Within DFT (LDA), Ba3Sb2O8 in No. 166 (-2.4% isotropic strain within the (0001) plane) is found to have a strain energy E_s of 7.489 meV/atom and an average in-plane normal stress (+ tensile, − compressive) of -2.923 GPa.